| Crystal | Symmetry | System | Functional | Remark | Result |
|---|---|---|---|---|---|
| aqueous-phase scission of the silicon–oxygen bond in Si(OH)₃-OSiH₃ (a molecular model for SiO₂) by H₂SO₄ | - | reactants plus 3 explicit H2O, preformed etchant complex conc. 1 M, associative mechanism | ωB97M-V/SMD//B3LYP-D4 | this method missed its lab check | E_elec(RC) rel. to isolated reactants -53.9 kJ/mol; electronic energy ΔE of transition state 1 (2 hydrogen transfers and Si–O bond formation) referenced to the free reactants -3.6 kJ/mol; electronic energy of the adduct intermediate relative to the separated reactants -18.2 kJ/mol; ΔE_elec of the Si–O bond-breaking transition state TS2 vs. separated reactants -4.6 kJ/mol; electronic energy ΔE of the product complex referenced to the free reactants -29.6 kJ/mol |
| tetragonal ZrO₂ | - | strontium substituting for zirconium (Sr_Zr) | DFT-HSE06 | - | closest strontium–oxygen distance, charge state 0 2.35 Å; Sr off-site displacement, q = 0 0.08 Å; closest strontium–oxygen distance, charge state -2 2.36 Å; Sr off-site displacement, q = -2 0.00 Å |
| monoclinic HfO₂ | No. 14 | oxygen self-interstitial (Oᵢ), charge 0, at a 3-fold site of O, C1 symmetry, local vibrational mode: the only one, mainly a stretch of O-O | DFT-r2SCAN | its lab check passed, but had no case like this | ν_harm(¹⁸O) − ν_harm(¹⁶O) for isotopic substitution of the defect O -25.2 cm-1; ν_harm(¹⁸O) − ν_harm(¹⁶O) for substitution of one oxygen atom 1.48 Å from the O of the defect -26.2 cm-1 |
| gas-phase reaction CH3NH2 → CH2NH2 + H | - | - | r2SCAN-D4//PBE0-D3(BJ) | not checked against measurements | ΔH_rxn at 298 K 365.3 kJ/mol |
| amorphous In-Ga-Zn oxide (In:Ga:Zn = 4:2:3) | - | O atom (bonded to 3 In and 1 Zn at 1.96 to 2.22 Å), defect-free, quenched sample 6 | DFT-r2SCAN | such values missed their lab check; a learned potential made the glass | oxygen-17 quadrupolar coupling C_Q 2.16 MHz; electric-field-gradient (EFG) asymmetry η 0.27 |
| gas-phase reaction WCl3(NMe2)3 → WCl2(NMe2)3 + Cl | - | - | a collision-limit estimate on r2SCAN-D4//PBE0-D3(BJ) | not checked against measurements; the functionals disagree widely | log10(k∞,max/s⁻¹) at 200 °C -16.4; log10(k∞,max/s⁻¹) at 300 °C -10.5; log10(k∞,max/s⁻¹) at 400 °C -6.4 |
| otherwise clean pseudomorphic Si₀.₇₅Ge₀.₂₅(001)-2×1 on Si (−1.0% in-plane strain) | - | reaction Cl* + H* → HCl(g) (recombinative desorption) at neighbouring atoms of two dimers in one row (Si-Cl and Si-H), surface supercell of 2.36 nm² | r2SCAN+rVV10 | one random arrangement of the alloy; the saddle may be that of another motion | TS distance between the Cl and H atoms that become bonded 1.29 Å; transition-state interatomic distance of the Si–H bond broken in the reaction 3.62 Å; transition-state interatomic distance of the Si–Cl bond broken in the reaction 2.70 Å; lower limit of the transition-state imaginary frequency 238 cm-1 |
| Al impurity at the Σ5 (210)[001] symmetric tilt grain boundary in face-centered cubic Cu | - | area per solute atom of 0.86 nm² | RPBE | only its sign in r2SCAN was checked against measurements | effect of solute on work of separation, per solute atom, Rice-Wang (positive = cohesion-enhancing, negative = embrittling), ground-state solute site on either fracture surface 0.11 eV |
| reaction of WO₂(OH)–OWO₂OH (model compound for WO₃) with HF and the H₃O⁺ ion that cleaves the W–O linkage in water | - | reactants plus 3 explicit H2O, preformed etchant complex conc. 1 M, incoming group attaches to the metal first | LC-ωPBE-D3(BJ)/SMD//B3LYP-D4 | this method missed its lab check; includes the metal's uptake of water; the metal may hold too few waters; forms with a further bridge, which can be much lower, were left out | Gibbs energy change ΔG for forming the prereaction complex from the separated reactants at 25 °C 15.2 kJ/mol; first transition-state free energy with respect to infinitely separated reactants (tungsten–fluorine bond formation and hydrogen transfer, 25 °C) 23.0 kJ/mol; ΔG(INT1) at 25 °C relative to separated reactants (scissile bond intact, incoming non-water ligand coordinated to the metal) -54.3 kJ/mol; ΔG of TS2 vs. separated reactants (H transfer, 25 °C) -40.5 kJ/mol; second-intermediate free energy referenced to the free reactants (bond not yet broken, entering group other than water bonded to the metal, 25 °C) -40.3 kJ/mol; free energy at 25 °C of the third activated complex (cleavage of the W-O bond) with the separated reactants taken as zero -4.0 kJ/mol |
| V_O filled by one H in low-density amorphous InGaZnO₄ (mass density 5.53 g/cm³) | - | - | DFT-HSE06 | a learned potential made the glass; not checked against measurements | standard deviation over sites of the lowest single-hop migration barrier for H moving between metal atoms, charge state +1 0.84 eV; SD over sites of the lowest one-hop barrier from H on a metal to a hydroxyl, charge state +1 0.23 eV |
| gaseous InBrI | - | name: bromoiodoindium | ωB97X-D3(BJ) | - | vibrational wavenumber in the harmonic approximation (mode 1 out of 3, lowest first) 53 cm-1; vibrational wavenumber in the harmonic approximation (mode 2 out of 3, lowest first) 198 cm-1; vibrational wavenumber in the harmonic approximation (mode 3 out of 3, lowest first) 260 cm-1 |
| (001)-oriented polar orthorhombic ZrO₂ (space group Pca2_1) between short-circuited (110)-oriented tantalum electrodes | - | abrupt single-domain model, 8 cation planes across the film, bcc Ta lattice-matched to the film by strain, cubic fluorite as the polarization reference | r2SCAN+rVV10 | not checked against measurements | P_z(mid-film structure) − P_z(cubic fluorite) at zero field 58.0 μC/cm2; electric displacement at the centre of the film 58.5 μC/cm2; out-of-plane strain ε_zz in the middle of the film (vs. bulk at the same in-plane lattice constants) -0.3 %; average out-of-plane polar off-centering of cations relative to anions in the bulk 0.29 Å |
| substitutional O_C in the Ti₃AlC(001)-electrode/a-HfO₂/Ti₃AlC(001)-electrode stack | - | 6-fold Ti-coordinated site in the electrode, 2.0 Å from interface 1, 7.2×10¹³ cm⁻² | DFT-PBEsol | one site in one model; not checked against measurements | formation energy at the electrode's Fermi level (against O2 molecules and graphite) -3.38 eV |
| amorphous SiO₂ surface with OH at an areal density of 4.1 nm⁻² | - | C atom (in C4H12NSi; bonded to 3 H and C; one of 3 alike) of the adsorbed product of the step O-H* + SiH2(NHtBu)2 → O-SiH2(NHtBu)* + tBuNH2, coverage = 0.69/nm2 | r2SCAN ΔSCF on r2SCAN+rVV10 geometries | not checked against measurements; one small patch, and a learned potential made the glass; the surface is metastable, as it has a lower form; the product may have lower forms | core-level C 1s binding-energy shift (relative to C bonded to 3 H and C in gaseous SiH2(NHtBu)2) -0.17 eV; initial-state part of the C 1s shift (relative to C bonded to 3 H and C in gaseous SiH2(NHtBu)2) 0.46 eV; final-state (screening) part of the C 1s shift (relative to C bonded to 3 H and C in gaseous SiH2(NHtBu)2) -0.63 eV |
| zinc-blende GaAs | F-43m | Bi on Ga's site, neutral | PBEsol (partly with r2SCAN force constants) + T-matrix | not checked against measurements; from a small supercell, whose images affect the defect strongly | resonant frequency of phonon–defect scattering 1.1 THz |
| PdAl | No. 198 | - | DFT-r2SCAN | not checked against measurements | product of bulk resistivity and electron mean free path, ρ₀λ, for constant mean free path 18.4 ×10⁻¹⁶ Ω m² |
| cleavage of acac* into CH₃CCHC(CH₃)O* and O* on Al/Ni-terminated NiAl(110) | - | acac: acetylacetonate | RPBE//rev-vdW-DF2 | - | E_TS − E_IS, with the adsorbed reactant as initial state 1.25 eV |
| Ir | No. 225 | unsupported 0.95-nm-thick nanosheet with (110) faces, made, 7-atomic-layer film with current flowing along [001] at 300 K | PBEsol on rescaled r2SCAN geometries | not checked against measurements | ballistic electrical conductance per unit transverse length 16.8 G₀/nm; area-specific ballistic conductance G_bal/A 1.37 ×10¹⁵ S/m²; ballistic conductance per area normalized to the bulk value 0.667; σ/σ_bulk (same constant τ) 0.353 |
| a-Al₂O₃ slab with 7.2 surface OH per nm² | - | reaction O-H* + MoO2Cl2 → O-MoO2Cl* + HCl at a full inhibitor layer of trichloro(propyl)silane (bound by Si(nPr)Cl3 + H* → SiC3H7Cl2* + HCl; 2.7 per nm²), less one molecule per cell,, supercell area of 1.11 nm² | r2SCAN+rVV10 | one patch of a glass that a learned potential made; the slab has a lower form | net Bader charge of the reacting H atom at the TS 0.61 e; net Bader charge of the reacting Mo atom at the TS 2.57 e; net Bader charge of the reacting Cl atom at the TS -0.67 e |
| layered hexagonal (held flat) AlN with La on 16.7% of the cation sites, with the dopants filling adjacent basal planes in turn | - | stress-free, Al40La8N48 cell | r2SCAN+rVV10 | - | Al effective coordination number 4.2; mean bond distance of Al to its bonded neighbours 1.969 Å; La effective coordination number 4.0; mean bond distance of La to its bonded neighbours 2.249 Å; N effective coordination number 3.8; mean bond distance of N to its bonded neighbours 1.972 Å |
| wurtzite AlN with Sc on 50% of the cation sites, with the dopants filling adjacent basal planes in turn | - | stress-free, Al24Sc24N48 cell | DFT-HSE06 | the same calculation in r2SCAN+rVV10 missed its lab check | ε_∞ perpendicular to c 5.07; out-of-plane optical dielectric constant (parallel to c) 5.02 |
| Al(CH₃)Cl(ads) on RuAl(100) with Al termination | - | - | optB88-vdW//rev-vdW-DF2 | the same calculation in rev-vdW-DF2 missed its lab check | ΔE_f [Al(s), CH₄(g), HCl(g), H₂(g) reference] -1.54 eV |
| cleavage of the Al–O bond by aqueous OH⁻ in the AlF₂(H₂O)-OAl(OH)₂(H₂O) cluster model of Al₂O₃ | - | microsolvated by 3 additional H2O, c(etchant) = 1 mol/L, bond hydrolysis | ωB97M-V/SMD//B3LYP-D4 | this method missed its lab check; the change with temperature is unreliable; the metal has fewer neighbors than in many solids, so may react far more easily than its film; the metal may hold too few waters; ωB97M-V's barriers on metals are below measured ones; forms with a further bridge, which can be much lower, were left out | overall free-energy barrier ΔG‡ (80 °C, largest climb from the reactants or any earlier minimum) 18.4 kJ/mol; log10 of the Eyring rate constant per bond (s⁻¹) at 80 °C and 1 M etchant 10.1 |
| vacuum-separated Hf₀.₅Zr₀.₅O₂ (101) slab containing 6 cation planes and constructed from the non-centrosymmetric orthorhombic structure (space group Pca2_1) | - | spontaneous polarization along c, Hf/Zr/Hf/Zr plane sequence, 3 H₂O/37 Å² adsorbed on each face, 1 H⁺/37 Å² shifted from the + face to the − face | r2SCAN on r2SCAN+rVV10 geometries | not checked against measurements | E_surf (mean of both faces, relative to the crystal and free H2O at 0 K) -0.15 J/m^2; relative energy ΔE taking the bulk m-phase (P21/c) and isolated H₂O at 0 K as zero -2.4 meV per cation; E_rel of the parent crystal (reference: bulk monoclinic P21/c) 54.6 meV per cation; ΔE per cell for H₂O uptake by the bare film (ΔE < 0 is favorable) -9.248 eV |